Calculated properties

crystal & space group & case & method & remark & result & expt. \\
\hline
tetragonal barium tungstate & - & at 3 GPa & DFT (r2SCAN) & - & lowest optical phonon at the zone centre (negative if imaginary) 60.63 cm⁻¹; mean electronic relative permittivity 3.373; long-wavelength refractive index (mean over directions) 1.837; birefringence (extraordinary less ordinary index) 0.002 & BaWO4 (tetragonal, I41/a) at ambient pressure: refractive index = 1.84 (at 1064 nm) \\
CdCu$_{4}$Li$_{5}$ & No. 65 & - & HISS & - & density of states within about 0.2 eV of the Fermi level 0.241 states/eV per atom & - \\
BaNiRhGe2 & I-4m2 & - & vdW-DF3-opt1 & - & calculated band gap 0.00 eV & - \\
wurtzite manganese telluride & - & - & DFT (r2SCAN) & not the ground state & largest spin moment on one atom 4.641 μB & MnTe (NiAs type, P63/mmc): ordered moment = 5 μB (for Mn) \\
Br$_{6}$Na$_{2}$PTl & No. 148 & - & optPBE-vdW & doubtful & mean electron mass 0.66 electron masses & - \\
BiF$_{6}$HgNa & No. 143 & - & GW (G₀W₀@HSE06) & - & calculated band gap 6.14 eV & - \\
BaMnNiSbAs & C2221 & - & SevenNet-l3i5 (machine-learned potential) & doubtful: the cell and its end members may not have kept one structure & energy of mixing from BaMnNiAs2 and BaMnNiSb2 in the I-4m2 structure -7.388 meV/atom & - \\
AgGaSiSe4 & I-4 & - & DFT-PBEsol & - & shear modulus (Hill average) 17.71 GPa; Young's modulus (Hill average) 45.69 GPa; elastic constant C11 54.75 GPa; elastic constant C12 19.11 GPa; elastic constant C13 32.25 GPa & - \\
Heusler ScCu2In & Fm-3m & -2% biaxial strain in the (001) plane & CHGNet 0.3.0 (machine-learned potential) & without LO-TO splitting & top optical phonon 159 cm⁻¹ & - \\
HfIrRuSi$_{2}$ & No. 119 & - & HISS & - & calculated band gap 0.00 eV & - \\
AsCl$_{5}$Fr$_{2}$ & No. 107 & +1.5% biaxial strain in the (001) plane & DFT-PBEsol & - & volume 35.9 Å³ per atom & - \\
CoCuSnTi & No. 216 & - & PET-OMat-S (machine-learned potential) & - & bulk modulus 147 GPa & - \\
ordered HgS$_{0.25}$Te$_{0.75}$ & No. 160 & - & DFT (r2SCAN) & - & energy of formation -0.17 eV per atom & - \\
ordered Ge$_{2.5}$Si$_{0.5}$C & No. 160 & - & PET-OMat-S (machine-learned potential) & without LO-TO splitting & top optical phonon 639 cm⁻¹ & - \\
C$_{3}$Nb$_{2}$Ta & No. 71 & - & DFT-PBEsol & - & longitudinal speed of sound in a polycrystal 7.813 km/s; transverse speed of sound in a polycrystal 4.634 km/s; elastic Debye temperature 687.2 K & - \\
CuPt$_{2}$W & No. 123 & +1.5% biaxial strain in the (100) plane & PET-OMAD-S (machine-learned potential) & - & energy relative to the unstrained cell 7.517 meV/atom; mean in-plane stress, positive in tension 5.546 GPa & - \\
InLu$_{2}$ & No. 194 & on the lattice of Y2In & DFT-PBEsol & without LO-TO splitting & top optical phonon 126 cm⁻¹ & - \\
Ag$_{5}$InO$_{4}$ & No. 10 & - & DFT (LDA) & - & calculated band gap 0.00 eV & - \\
ordered Sc$_{0.4}$Ga$_{0.4}$Al$_{0.2}$N & No. 160 & - & MACE-MPA-0 (machine-learned potential) & without LO-TO splitting & top optical phonon 642 cm⁻¹ & - \\
ordered K$_{0.5}$Na$_{0.5}$ZrO$_{3}$ & No. 8 & - & DFT (LDA) & doubtful & hole mass (harmonic mean over directions) 4.839 m_e & - \\
Ta4SiCN2 & Pmm2 & - & DFT-PBEsol & without LO-TO splitting & top optical phonon 606 cm⁻¹ & - \\
AlB$_{3}$GaN$_{5}$ & No. 160 & at 5 GPa & DFT-PBEsol & - & volume 7.7 Å³ per atom & - \\
Ba3BSbO3 & P63/mmc & - & DFT-PBEsol & - & long-wavelength refractive index (mean over directions) 2.367 & - \\
BiCu$_{2}$LiS$_{4}$ & No. 121 & - & DFT (r2SCAN) & - & lowest optical phonon at the zone centre (negative if imaginary) 71.06 cm⁻¹ & - \\